Computed values

With r2SCAN+rVV10 on rev-vdW-DF2 geometries, we obtain for an ordered monolayer of the phosphonic acid C18H39O3P (R-PO(OH)2 → RPO3H* + ½ H2, R = octadecyl) on pristine Ni(111) (grafting density 3.85 molecules/nm², 1 per simulation cell) (remark: not checked against measurements; uncertain by about 0.2 μB) a change in slab spin moment due to the molecular overlayer (ferromagnetic state) of 0.2 μB per molecule.
Calculations on an ordered monolayer of the carboxylic acid C19H38O2 (R-COOH → RCOO* + ½ H2, R = octadecyl) on pristine Co(0001) (grafting density 3.81 molecules/nm², 1 per simulation cell) with rev-vdW-DF2 (remark: not checked against measurements; uncertain by about 0.2 μB) yield a change in slab spin moment due to the molecular overlayer (ferromagnetic state) of -0.1 μB per molecule.